DFT results

## tetragonal Ni12AlAs3 (P4/mmm, #123)
DFT-LDA results
mean density of states in a window of roughly ±0.4 eV centred on EF: 0.749 states/eV per atom

## cubic CrIr3(1 1 1) (Pm-3m, #221), 8.7 Å film
r2SCAN meta-GGA results
remark: doubtful
WF: 5.16 eV